DFT results

At the r2SCAN meta-GGA level, GaCo3Fe2 [P-3m1] shows a density ρ of 8.67 g/cc, an atomisation energy per atom of 4.64 eV/atom and a Fermi-level density of states of 0.19 per eV per atom. At the r2SCAN meta-GGA level, BeGa2GeAs4 [I-42m] shows a hydrogenic donor ionization energy ED of 18.2 meV, an effective donor Bohr radius aD of 30.7 Å and a static relative permittivity εr screening a point charge of 12.9. At the DFT (PBEsol) level, the (10-10) surface of Hf3Sn [P63/mmc] shows a vacuum work function of 4.12 eV. At the r2SCAN meta-GGA level, Ti5Gd7O20 [P1] shows a density ρ of 6.34 g/cc, an energy above the lowest-energy combination of other phases of 37 meV per atom and an atomisation energy per atom of 6.96 eV/atom. At the r2SCAN meta-GGA level, PtFe2B [Cmcm] shows a computed energy gap of 0.00 eV. According to DFT (PBEsol), the (0001) surface plane of NbB2 [P-3m1] has a vacuum work function of 6.38 eV. Experimentally, NbB2 (P6/mmm) has a work function of 4.07 eV (298 K). According to r²SCAN+rVV10, the (01-12) surface plane of Ir2Pb3S3 [R-3] has a surface energy per unit area of 0.93 J m⁻². According to r2SCAN meta-GGA, Ga2Ir5Hf [P4/mmm] has a density ρ of 17.66 g/cc, an energy above the lowest-energy combination of other phases of 265 meV per atom, an atomisation energy per atom of 6.34 eV/atom and a Fermi-level density of states of 0.58 per eV per atom. According to r2SCAN meta-GGA, LaBO3 [Pnma] has a bulk modulus of 113 GPa. At the r2SCAN meta-GGA level, the (100) surface plane of Ru6V3Ta [P21/m] shows a vacuum work function of 4.04 eV. At the r2SCAN meta-GGA level, the (20-25) surface of YZrRe3Os [R3m] shows a surface energy per unit area of 2.65 J m⁻². At the DFT (PBEsol) level, Al13Ta2Hf2NaSi [P4/nmm] shows a shear modulus μ of 76 GPa and an elastic modulus (E) of 180 GPa. At the r²SCAN+rVV10 level, PbCdBr4 [P2/c] shows a density ρ of 5.77 g/cc, an energy above the lowest-energy combination of other phases of 43 meV per atom and an atomisation energy per atom of 2.74 eV/atom. According to HSE06 hybrid DFT, Si9O4N6 [Cm] has a computed smallest direct gap of 1.98 eV. At the r²SCAN+U+rVV10 level, MnS2O8 [P-3] shows a bulk modulus of 35 GPa. According to r2SCAN meta-GGA, Al2ThGe2 [P-3m1] has a formation energy of -0.39 eV/atom. According to r2SCAN meta-GGA, V2Rb4O7 [P-3m1] has a cell volume per atom of 19.6 Å3/atom. According to r2SCAN meta-GGA, AlAc3Te6 [Cmc21] has a cell volume per atom of 39.6 Å3/atom. At the r2SCAN meta-GGA level, V4Cr2Tc3 [P-3m1] shows a formation energy of -0.28 eV/atom. According to the study of a defect (r²SCAN, against HSE06's band edges), interstitial Ag in TiO2-II [Pbcn] has an E_f(defect) at EF = (EV + EC)/2 for the most favorable chemical potentials of 4.45 eV and an E_f(Ag_i) at EF = E_VBM + Eg/2 with μ_Ag at its elemental value of 4.45 eV. According to r2SCAN meta-GGA, Zn2Ti3O8 [P4332] has an electron polaron level depth (E_CBM − ε_pol) of 0.81 eV, a self-trapping energy of the electron polaron of 0.12 eV and a Ti-site electron polaron level below the conduction band edge of 0.81 eV. At the r2SCAN meta-GGA level, Zr2PbO6 [Pbca] shows a cell volume per atom of 12.3 Å3/atom. At the r²SCAN+rVV10 level, RbPdGa4Ge2 [P4/mmm] shows a density ρ of 6.36 g/cc, an energy above the lowest-energy combination of other phases of 52 meV per atom, an atomisation energy per atom of 3.42 eV/atom and a Fermi-level density of states of 0.34 per eV per atom. According to r2SCAN meta-GGA, CsRbY2Ti3O10 [P-1] has a cell volume per atom of 13.8 Å3/atom. According to r²SCAN+rVV10, the (100) surface of rock-salt CaTe [Fm-3m] has a surface energy per unit area of 0.46 J m⁻². According to r²SCAN+rVV10, In2HgSe3S [R-3m] (no spin) has a cell volume per atom of 25.6 Å3/atom. According to r²SCAN+U, VFeLiO4 [Imma] has a maximum local moment m_max of 3.76 μ_B, a net magnetization of 0.00 T and an energy change from FM to the most stable non-FM ordering of -54.8 meV per magnetic atom. According to r2SCAN meta-GGA, RaH2 [Fm-3m] has a formation energy of -0.50 eV/atom. According to r2SCAN meta-GGA, Sc10CsTe12 [P-3] has a bulk modulus of 52 GPa. At the r2SCAN meta-GGA level, the hydrogen interstitial (H_i) in AlGdCaO4 [I4mm] shows a binding energy of a single interstitial H atom of -2.47 eV, an effective volume of one added hydrogen atom of 4.2 Å3 and a ΔM_tot of the cell on adding one H atom of 1 μ_B. According to r²SCANh, Sr23CuW7ReO48 [P1] has a computed energy gap of 2.00 eV. According to r2SCAN meta-GGA, Mg4TeSe3 [P-6m2] has a bulk modulus of 61 GPa.